Computed values

Zn2PCl (Pna21), Li on Zn's site by derived from HSE06, and from the study of a defect (r2SCAN, against HSE06's band edges) → distance from the dopant's acceptor transition level to the nearer of the VBM and CBM 1.17 eV
orthorhombic LaIrO3 (Pnma), substitutional calcium on the lanthanum site (Ca_{La}) by derived from HSE06, and from the study of a defect (r2SCAN, against HSE06's band edges, with one trapped carrier's self-interaction removed) → distance from the dopant's acceptor transition level to the nearer of the VBM and CBM 0.19 eV
InSbO4 (I41md), Zn on In's site by derived from HSE06, and from the study of a defect (r2SCAN+rVV10, against HSE06's band edges) → distance from the dopant's acceptor transition level to the nearer of the VBM and CBM 1.08 eV
InGaAl2N4 (I-4), Be on Al's site by derived from HSE06, and from the study of a defect (r2SCAN, against HSE06's band edges) → distance from the dopant's acceptor transition level to the nearer of the VBM and CBM 1.02 eV